We ran r2SCAN+rVV10 on RbCuZrSe3 (Cmcm, no. 63) and found that its net moment is 0.00 μB/atom.
When Rb2SrS4 (I-42d) is calculated with DFT (r2SCAN), the energy of formation is -1.34 eV/atom.
We ran r2SCAN+rVV10 on ordered KI0.8Br0.2 (Immm, no. 71) and found that its density is 3.14 g/cm³, its energy above competing phases is 6 meV/atom and its cohesive energy is 2.94 eV/atom.
When LaRu2Al2 (I4/mmm, no. 139) is calculated with DFT (r2SCAN), the net moment is 0.00 μB/atom.
When Rb4Ra2SnAs4 (Cc, no. 9) is calculated with hybrid DFT (HSE06), the calculated band gap is 1.01 eV.
When AlF3·H2O (Cm, no. 8) is calculated with r2SCAN+rVV10, the density is 2.48 g/cm³, the energy above competing phases is 22 meV/atom and the cohesive energy is 4.66 eV/atom.
When V2Mo3Zn8Al7 (I4/mmm, no. 139) is calculated with DFT (r2SCAN), the largest atomic moment is 0.40 μB, the magnetisation is 0.02 T, the size of the spin polarisation at Fermi level is 31 % and the lead of parallel spins over the best other order is 0.0 meV per magnetic atom.
We ran DFT (r2SCAN) on UZrPN2 (P3m1, no. 156) (remark: the magnetic order is undecided) and found that its net moment is 0.00 μB/atom.
When Lu3ScO6 (R-3, no. 148) is calculated with hybrid DFT (HSE06), the calculated band gap is 5.92 eV.
When NaVO3 (β, metamunirite, Pnma) is measured, the density is 2.92 g/cm³ (calculated from unit cell, X-ray). We ran DFT (r2SCAN) on NaVO3 (P4mm, no. 99) and found that its density is 3.49 g/cm³, its energy above competing phases is 76 meV/atom and its cohesive energy is 5.28 eV/atom.
When GaTaO4 (Pnc2) is calculated with hybrid DFT (HSE06), the calculated least direct gap is 5.27 eV.
We ran r2SCAN0 on ferruccite (NaBF4) and found that its net moment is 0.00 μB/atom.
When Os2TiSi (Fm-3m) is calculated with DFT (r2SCAN), the energy of formation is -0.70 eV/atom.
We ran DFT (r2SCAN) on orthorhombic ZnGeN2 (Pna21) and found that its density is 6.07 g/cm³, its energy above competing phases is -229 meV/atom and its cohesive energy is 4.07 eV/atom.
We ran r2SCAN+rVV10 on TlAuTe (P213, no. 198) and found that its volume is 29.9 Å³/atom.
When Cs2AgHgCl6 (I4/mmm, no. 139) is calculated with r2SCAN+rVV10, the volume is 29.0 Å³/atom.
We ran r2SCAN+U on huntite-type LaFe3(BO3)4 and found that its net moment is 0.00 μB/atom.
We ran hybrid DFT (HSE06) on K2ThF6 (P-62m, no. 189) and found that its energy of formation is -3.75 eV/atom.
When ordered Hg0.75Cd0.25Cl (C2/m, no. 12) is calculated with r2SCAN+D4, the volume is 27.3 Å³/atom.
We ran DFT (PBE) on Mg11Bi8 (P3m1, no. 156) and found that its net moment is 0.00 μB/atom.
When FeZrF6 (P-1, no. 2) is calculated with r2SCAN+U (remark: the magnetic order is undecided), the net moment is 0.50 μB/atom.
When Lu4BiO4I (Cmmm) is calculated with DFT (r2SCAN), the net moment is 0.00 μB/atom.
We ran DFT (r2SCAN) on Bi2O2S (I4/mmm, no. 139) and found that its density is 9.03 g/cm³, its energy above competing phases is -25 meV/atom and its cohesive energy is 3.68 eV/atom.
When Ni3Al6Si (R-3m, no. 166) is calculated with DFT (PBE), the energy of formation is -0.46 eV/atom.